Simulation summary

With r2SCAN+DMFT at 600 K with no U on the anions and a fixed double counting, we obtain for Cu2 Li1 Mn6 Te9 [Pmmn, no. 59] a daylight transmittance of a metal's 10 nm film by DMFT of 53 %, a paramagnet's gap in DMFT's optics of 0.0 eV, a weight of the conductivity under 0.5 eV by DMFT, as a share of the bands' of 57 %, an absorption coefficient at 5000 nm by DMFT of 12.5 per μm, a reflectance at 5000 nm by DMFT of 66 % and a solar absorptance of a flat surface by DMFT of 66 %. Calculations on Fe3 Mn5 Si16 [Cm, no. 8] with r2SCAN+DMFT at 600 K with a fixed double counting yield a daylight transmittance of a metal's 10 nm film by DMFT of 23 %, a paramagnet's gap in DMFT's optics of 0.0 eV, a weight of the conductivity under 0.5 eV by DMFT, as a share of the bands' of 62 %, an absorption coefficient at 5000 nm by DMFT of 13.6 per μm, a reflectance at 5000 nm by DMFT of 69 % and a solar absorptance of a flat surface by DMFT of 54 %.